- cyclo[CH2CH2CH2CH2CH] adsorbed on Mo/N-terminated β-Mo2N(001): rev-vdW-DF2 (remark: this method missed its lab check) formation energy (reference species: CH4(g), H2(g)) 3.09 eV